{"formula": "Si(100)-(2×1) surface with every surface dimer terminated by one Cl per atom", "case": "etch step (*Si)SiCl3 + Br(g) → *Si• + SiBrCl3(g) (Br• breaking the last Si-Si back bond; once the site has reacted with 2 Cl2), surface unit cell of 1.18 nm²", "xc": "r2SCAN+rVV10", "remark": "includes the strain of a crowded layer; without the halogen atom's spin-orbit coupling", "zero-point correction to the transition-state energy (relative to the separated reactants) [eV]": -0.01, "zero-point correction to the adsorption energy before reaction [eV]": 0.01, "zero-point correction to the reaction energy (from the separated reactants to the separated products) [eV]": 0.01}